1. monoclinic chromium titanium oxide (Cr₂TiO₅) [#15]: r2SCAN meta-GGA ΔHf -2.72 eV/atom
2. rhombohedral MgGa₂As₂Se₄ [#166]: r²SCAN+rVV10 ΔHf -0.69 eV/atom
3. PbThMo10Re2Se4S12 [P-1]: r2SCAN meta-GGA ΔHf -0.89 eV/atom
4. SrGa6 [P4/mmm]: r2SCAN meta-GGA ΔHf -0.05 eV/atom
5. CaSnTeSe [P4/nmm]: r²SCAN+rVV10 ΔHf -1.23 eV/atom
6. Si2B [I41/amd]: r2SCAN meta-GGA ΔHf 0.17 eV/atom
7. triclinic sodium aluminum telluride (NaAlTe₂) [#2]: r2SCAN meta-GGA ΔHf -0.83 eV/atom
8. monoclinic bismuth nickel oxide (Bi₄Ni₂O₉) [#14]: r2SCAN meta-GGA ΔHf -1.14 eV/atom
9. hexagonal scandium zirconium antimonide (Sc₂Zr₃Sb₃) [#193]: r2SCAN meta-GGA ΔHf -0.81 eV/atom
10. rhombohedral Ti₇Si₄N₁₃ [#166]: DFT (PBEsol) ΔHf -1.54 eV/atom
11. monoclinic hafnium vanadium oxide (HfV₃O₈) [#7]: r²SCAN+U ΔHf -2.81 eV/atom
12. cubic intermetallic YAu₂Al [#225]: r2SCAN meta-GGA ΔHf -0.74 eV/atom
13. Li2HgSiTe4 [I-42m]: HSE06+D3 ΔHf -0.52 eV/atom
14. Cs2BaPbF6 [P21/c]: r2SCAN meta-GGA ΔHf -3.15 eV/atom
15. trigonal zirconium vanadium beryllium boride (Zr₃VBeB₇) [#156]: r2SCAN meta-GGA ΔHf -0.90 eV/atom
16. hexagonal yttrium silicide (YSi₂) [#191]: rev-vdW-DF2 ΔHf -0.55 eV/atom
17. hexagonal Cs₅SiAs₃ [#189]: r2SCAN meta-GGA ΔHf -0.50 eV/atom
18. Li3BC2 [C2/m]: r2SCAN meta-GGA ΔHf -0.20 eV/atom
19. KMgAlAs2 [Cccm]: HSE06 hybrid DFT ΔHf -0.73 eV/atom
20. cubic magnesium mercury selenide (Mg₃HgSe₄) [#215]: r²SCAN+rVV10 ΔHf -1.14 eV/atom
21. trigonal intermetallic PdPt₄Ga₁₂ [#164]: r2SCAN meta-GGA ΔHf -0.48 eV/atom
22. K2ZnSb [R3m]: r2SCAN meta-GGA ΔHf -0.36 eV/atom
23. V2W3Si3C [P63/mcm]: r2SCAN meta-GGA ΔHf -0.31 eV/atom
24. monoclinic Mg₂GeS₃ [#14]: HSE06+D3 ΔHf -1.18 eV/atom
25. tetragonal intermetallic Pd₃PtHg₄ [#139]: r2SCAN meta-GGA ΔHf -0.17 eV/atom
26. trigonal manganese vanadium chloride (MnV₅Cl₁₂) [#164]: r²SCAN+U+rVV10 ΔHf -1.62 eV/atom
27. As2SeS2 [Pnma]: r²SCAN+rVV10 ΔHf -0.14 eV/atom
28. cubic N₂O₄: r²SCAN+rVV10 ΔHf -0.23 eV/atom
29. orthorhombic cesium palladium hydride (CsPdH₃) [#71]: r²SCAN+rVV10 ΔHf -0.21 eV/atom
30. Mg2HgTe3 [I-4m2]: r2SCAN meta-GGA ΔHf -0.76 eV/atom
31. rhombohedral perovskite HgTiO₃ [#161]: r2SCAN meta-GGA ΔHf -2.10 eV/atom
32. Tl2NbS2 [P63/mmc]: vdW-DF-cx ΔHf -0.77 eV/atom